[optB88-vdW] NaSbS2, (001) film, about 11 Å thick, with Tl for the outermost Na: electron affinity = 4.0 eV
[r2SCAN+D3(BJ)] germanium(101) surface in P42/mnm, H-terminated 9.7 Å slab: electron affinity = 3.4 eV
[hybrid DFT (HSE06)] Tl3OAt in P63/mmc, (10-10) surface, 12.4 Å film: electron affinity = 3.2 eV
[DFT (PBEsol)] Cd2S2TeZn(100) surface in Imm2, 4.1 Å thick: electron affinity = 3.6 eV
[DFT (LDA)] MoSSe, P substituting for S in a sheet, 1 in 12 (remark: doubtful): electron affinity = 5.9 eV
[DFT (r2SCAN)] gallium(II) oxide(010) surface in Immm, 6.0 Å thick: electron affinity = 2.9 eV
[HLE17] MgSe2TeZn2(100) surface in Imm2, 8.3 Å thick: electron affinity = 4.2 eV
[HSEsol] Cs2F5MoO(100) surface in I4mm, 6.4 Å thick: electron affinity = 2.4 eV
[DFT (PBEsol)] MoS4W, neutral antisite sulfur on the tungsten sublattice (SW) in a sheet, 24 atoms/cell: electron affinity = 5.2 eV
[r2SCAN+rVV10] Pb4SeSnTe4(11-20) surface in R-3m, 4.5 Å thick: electron affinity = 3.5 eV
[DFT (r2SCAN)] Sr2Ti2AsSbOF2 in I4mm, (100) surface, 4.0 Å film: electron affinity = 3.2 eV
[DFT (PBEsol)] CaRb2S4Zn2(010) surface in C2/m, 4.0 Å thick: electron affinity = 1.9 eV
[DFT (PBEsol)] Br6KNaTe(11-20) surface in P312, 7.3 Å thick: electron affinity = 4.2 eV
[DFT (LDA)] cesium chlorostannate(10-10) surface in P-3m1, 6.2 Å thick: electron affinity = 3.5 eV
[r2SCAN+D3(BJ)] Ga4In2SeTe5 in Cm, two-dimensional crystal, number of layers: 1 (remark: doubtful): electron affinity = 3.5 eV
[DFT (PBEsol)] BeCdSe2(110) surface in I-42d, 4.0 Å thick: electron affinity = 3.5 eV
[DFT (PBEsol)] Cs2H6NaSc, (110) slab, thickness of about 9 Å, with substitution of the outermost H by Br: electron affinity = 3.7 eV
[DFT (r2SCAN)] nickel disulphide, platinum substitutional on nickel (PtNi) in a sheet, 1 of 8 replaced: electron affinity = 4.5 eV
[rev-vdW-DF2] Cl2HLa in R3m, two-dimensional crystal, 2-layer slab: electron affinity = 3.7 eV
[r2SCAN+rVV10] Pt2SSe7Sn2 in Cm, two-dimensional crystal, number of layers: 1 (remark: doubtful): electron affinity = 4.8 eV
[hybrid DFT (HSE06)] BaBiLi(11-20) surface in P63/mmc, 5.0 Å thick: electron affinity = 2.1 eV
[rev-vdW-DF2] SrScCuSeTe2 in Cmcm, (110) surface, 4.0 Å film: electron affinity = 4.1 eV
[TM] Te2As2S, sheet: electron affinity = 5.0 eV
[r2SCAN+D4] CaPS3 in R-3, two-dimensional crystal, 3-layer slab: electron affinity = 3.9 eV